Computed values

Within r²SCAN+rVV10, a slab model of the tetragonal Hf0.5Zr0.5O2 (101) surface (P42/nmc, free-standing, 6 cation layers) (indexed on a 3.6 × 3.6 × 5.2 Å cell, Hf and Zr in alternate planes, with 2 H2O taken up on each face, doped with 2 N for O and 1 O vacancy per 45 Å² cell, dopants in the middle layers) (remark: not checked against measurements; sensitive to the arrangement of H; its sign can depend on which middle layer the dopants took) is found to have a change with doping in E_vac(high) − E_vac(low), with high and low denoting the faces as ranked before doping of -0.62 eV.

a free-standing (001) film of 6 cation layers cut from polar orthorhombic (Pca21) Hf0.5Zr0.5O2 (polar axis c, Hf and Zr in alternate planes, 1×2 cell, with 2 × (OH⁻ added on the positive face and H⁺ added on the negative face), doped with 1 La for Hf and 1 F for O per 53 Å² cell, dopants in the middle layers) was studied in LDA on r²SCAN+rVV10 geometries (remark: not checked against measurements; includes a lasting rearrangement of the host; includes a rearrangement of a face; sensitive to the arrangement of H; its sign can depend on which middle layer the dopants took), where its vacuum-level offset of the doped film minus that of the undoped film (positively polarized surface relative to negatively polarized surface) equals 0.33 eV.